DFT results

gaseous SiMe2F, name: fluorodimethylsilicon
functional: binary-encounter-Bethe (BEB) theory on Hartree-Fock orbitals with an ωB97M-V threshold
remark: not checked against measurements
total electron-impact ionization cross section Q_ion(50 eV): 8.95 Å²
total electron-impact ionization cross section Q_ion(70 eV): 9.58 Å²
total electron-impact ionization cross section Q_ion(100 eV): 9.39 Å²
total electron-impact ionization cross section Q_ion(200 eV): 7.54 Å²
total electron-impact ionization cross section Q_ion(500 eV): 4.48 Å²
total electron-impact ionization cross section Q_ion(1000 eV): 2.73 Å²

gaseous Cr(acac)3, name: tris(acetylacetonato)chromium
functional: binary-encounter-Bethe (BEB) theory on Hartree-Fock orbitals with an ωB97M-V threshold
remark: not checked against measurements; its ionization threshold is unsure; Hartree-Fock's electronic state may differ from DFT's
total electron-impact ionization cross section Q_ion(50 eV): 40.7 Å²
total electron-impact ionization cross section Q_ion(70 eV): 44.4 Å²
total electron-impact ionization cross section Q_ion(100 eV): 44.4 Å²
total electron-impact ionization cross section Q_ion(200 eV): 36.7 Å²
total electron-impact ionization cross section Q_ion(500 eV): 22.3 Å²
total electron-impact ionization cross section Q_ion(1000 eV): 13.7 Å²

gaseous Ta(SH)3, name: tris(sulfanyl)tantalum
functional: binary-encounter-Bethe (BEB) theory on Hartree-Fock orbitals with an ωB97M-V threshold
remark: not checked against measurements; Hartree-Fock's electronic state may differ from DFT's; a ground state's spin is unsure
total electron-impact ionization cross section Q_ion(50 eV): 16.1 Å²
total electron-impact ionization cross section Q_ion(70 eV): 16.3 Å²
total electron-impact ionization cross section Q_ion(100 eV): 15.3 Å²
total electron-impact ionization cross section Q_ion(200 eV): 11.5 Å²
total electron-impact ionization cross section Q_ion(500 eV): 6.51 Å²
total electron-impact ionization cross section Q_ion(1000 eV): 3.89 Å²

gaseous HfMeF, name: fluoro(methyl)hafnium
functional: binary-encounter-Bethe (BEB) theory on Hartree-Fock orbitals with an ωB97M-V threshold
remark: not checked against measurements; Hartree-Fock's electronic state may differ from DFT's; the spin-orbit correction may lower a closed shell slightly too much
total electron-impact ionization cross section Q_ion(50 eV): 8.73 Å²
total electron-impact ionization cross section Q_ion(70 eV): 8.99 Å²
total electron-impact ionization cross section Q_ion(100 eV): 8.63 Å²
total electron-impact ionization cross section Q_ion(200 eV): 6.83 Å²
total electron-impact ionization cross section Q_ion(500 eV): 4.05 Å²
total electron-impact ionization cross section Q_ion(1000 eV): 2.47 Å²

gaseous Nb(OMe)2, name: dimethoxoniobium
functional: binary-encounter-Bethe (BEB) theory on Hartree-Fock orbitals with an ωB97M-V threshold
remark: not checked against measurements; Hartree-Fock's electronic state may differ from DFT's
total electron-impact ionization cross section Q_ion(50 eV): 13.0 Å²
total electron-impact ionization cross section Q_ion(70 eV): 13.8 Å²
total electron-impact ionization cross section Q_ion(100 eV): 13.6 Å²
total electron-impact ionization cross section Q_ion(200 eV): 11.1 Å²
total electron-impact ionization cross section Q_ion(500 eV): 6.64 Å²
total electron-impact ionization cross section Q_ion(1000 eV): 4.06 Å²

gaseous MoO2(acac), name: (acetylacetonato)dioxomolybdenum
functional: binary-encounter-Bethe (BEB) theory on Hartree-Fock orbitals with an ωB97M-V threshold
remark: not checked against measurements; Hartree-Fock's electronic state may differ from DFT's
total electron-impact ionization cross section Q_ion(50 eV): 16.8 Å²
total electron-impact ionization cross section Q_ion(70 eV): 18.7 Å²
total electron-impact ionization cross section Q_ion(100 eV): 19.0 Å²
total electron-impact ionization cross section Q_ion(200 eV): 16.1 Å²
total electron-impact ionization cross section Q_ion(500 eV): 9.91 Å²
total electron-impact ionization cross section Q_ion(1000 eV): 6.13 Å²

gaseous GaMe2(NC4H8), name: dimethyl(pyrrolidino)gallium
functional: binary-encounter-Bethe (BEB) theory on Hartree-Fock orbitals with an ωB97M-V threshold
remark: not checked against measurements
total electron-impact ionization cross section Q_ion(50 eV): 19.8 Å²
total electron-impact ionization cross section Q_ion(70 eV): 21.1 Å²
total electron-impact ionization cross section Q_ion(100 eV): 20.6 Å²
total electron-impact ionization cross section Q_ion(200 eV): 16.5 Å²
total electron-impact ionization cross section Q_ion(500 eV): 9.89 Å²
total electron-impact ionization cross section Q_ion(1000 eV): 6.08 Å²

gaseous PhNMe2, name: N,N-dimethylaniline
functional: binary-encounter-Bethe (BEB) theory on Hartree-Fock orbitals with an ωB97M-V threshold
remark: not checked against measurements
total electron-impact ionization cross section Q_ion(50 eV): 19.1 Å²
total electron-impact ionization cross section Q_ion(70 eV): 20.3 Å²
total electron-impact ionization cross section Q_ion(100 eV): 19.7 Å²
total electron-impact ionization cross section Q_ion(200 eV): 15.7 Å²
total electron-impact ionization cross section Q_ion(500 eV): 9.20 Å²
total electron-impact ionization cross section Q_ion(1000 eV): 5.57 Å²

gaseous IrCp(CO)(PMe3), name: carbonyl(cyclopentadienyl)(trimethylphosphine)iridium
functional: binary-encounter-Bethe (BEB) theory on Hartree-Fock orbitals with an ωB97M-V threshold
remark: not checked against measurements; Hartree-Fock's electronic state may differ from DFT's
total electron-impact ionization cross section Q_ion(50 eV): 29.8 Å²
total electron-impact ionization cross section Q_ion(70 eV): 31.5 Å²
total electron-impact ionization cross section Q_ion(100 eV): 30.8 Å²
total electron-impact ionization cross section Q_ion(200 eV): 24.5 Å²
total electron-impact ionization cross section Q_ion(500 eV): 14.4 Å²
total electron-impact ionization cross section Q_ion(1000 eV): 8.77 Å²

gaseous ZrF2(NH2), name: amidodifluorozirconium
functional: binary-encounter-Bethe (BEB) theory on Hartree-Fock orbitals with an ωB97M-V threshold
remark: not checked against measurements; Hartree-Fock's electronic state may differ from DFT's
total electron-impact ionization cross section Q_ion(50 eV): 7.37 Å²
total electron-impact ionization cross section Q_ion(70 eV): 8.19 Å²
total electron-impact ionization cross section Q_ion(100 eV): 8.38 Å²
total electron-impact ionization cross section Q_ion(200 eV): 7.21 Å²
total electron-impact ionization cross section Q_ion(500 eV): 4.54 Å²
total electron-impact ionization cross section Q_ion(1000 eV): 2.84 Å²

gaseous Ir(Me-amd)(CO)2, name: dicarbonyl(N,N'-dimethylacetamidinato)iridium
functional: binary-encounter-Bethe (BEB) theory on Hartree-Fock orbitals with an ωB97M-V threshold
remark: not checked against measurements; Hartree-Fock's electronic state may differ from DFT's
total electron-impact ionization cross section Q_ion(50 eV): 22.4 Å²
total electron-impact ionization cross section Q_ion(70 eV): 24.3 Å²
total electron-impact ionization cross section Q_ion(100 eV): 24.2 Å²
total electron-impact ionization cross section Q_ion(200 eV): 19.9 Å²
total electron-impact ionization cross section Q_ion(500 eV): 12.0 Å²
total electron-impact ionization cross section Q_ion(1000 eV): 7.39 Å²

gaseous Al(AsH3), name: (arsine)aluminium
functional: binary-encounter-Bethe (BEB) theory on Hartree-Fock orbitals with an ωB97M-V threshold
remark: not checked against measurements
total electron-impact ionization cross section Q_ion(50 eV): 10.9 Å²
total electron-impact ionization cross section Q_ion(70 eV): 10.2 Å²
total electron-impact ionization cross section Q_ion(100 eV): 8.99 Å²
total electron-impact ionization cross section Q_ion(200 eV): 6.22 Å²
total electron-impact ionization cross section Q_ion(500 eV): 3.30 Å²
total electron-impact ionization cross section Q_ion(1000 eV): 1.92 Å²

gaseous W(C6H6)(CO)3, name: (benzene)tricarbonyltungsten
functional: binary-encounter-Bethe (BEB) theory on Hartree-Fock orbitals with an ωB97M-V threshold
remark: not checked against measurements; Hartree-Fock's electronic state may differ from DFT's
total electron-impact ionization cross section Q_ion(50 eV): 24.0 Å²
total electron-impact ionization cross section Q_ion(70 eV): 25.7 Å²
total electron-impact ionization cross section Q_ion(100 eV): 25.4 Å²
total electron-impact ionization cross section Q_ion(200 eV): 20.7 Å²
total electron-impact ionization cross section Q_ion(500 eV): 12.4 Å²
total electron-impact ionization cross section Q_ion(1000 eV): 7.60 Å²

gaseous InMe(iPr), name: isopropyl(methyl)indium
functional: binary-encounter-Bethe (BEB) theory on Hartree-Fock orbitals with an ωB97M-V threshold
remark: not checked against measurements
total electron-impact ionization cross section Q_ion(50 eV): 15.1 Å²
total electron-impact ionization cross section Q_ion(70 eV): 15.9 Å²
total electron-impact ionization cross section Q_ion(100 eV): 15.4 Å²
total electron-impact ionization cross section Q_ion(200 eV): 12.2 Å²
total electron-impact ionization cross section Q_ion(500 eV): 7.23 Å²
total electron-impact ionization cross section Q_ion(1000 eV): 4.41 Å²

gaseous GeMe2(NH2), name: amidodimethylgermanium
functional: binary-encounter-Bethe (BEB) theory on Hartree-Fock orbitals with an ωB97M-V threshold
remark: not checked against measurements
total electron-impact ionization cross section Q_ion(50 eV): 11.7 Å²
total electron-impact ionization cross section Q_ion(70 eV): 12.1 Å²
total electron-impact ionization cross section Q_ion(100 eV): 11.6 Å²
total electron-impact ionization cross section Q_ion(200 eV): 9.02 Å²
total electron-impact ionization cross section Q_ion(500 eV): 5.19 Å²
total electron-impact ionization cross section Q_ion(1000 eV): 3.12 Å²

gaseous InMe(NEtMe), name: (ethylmethylamido)(methyl)indium
functional: binary-encounter-Bethe (BEB) theory on Hartree-Fock orbitals with an ωB97M-V threshold
remark: not checked against measurements
total electron-impact ionization cross section Q_ion(50 eV): 16.8 Å²
total electron-impact ionization cross section Q_ion(70 eV): 17.8 Å²
total electron-impact ionization cross section Q_ion(100 eV): 17.3 Å²
total electron-impact ionization cross section Q_ion(200 eV): 13.9 Å²
total electron-impact ionization cross section Q_ion(500 eV): 8.27 Å²
total electron-impact ionization cross section Q_ion(1000 eV): 5.06 Å²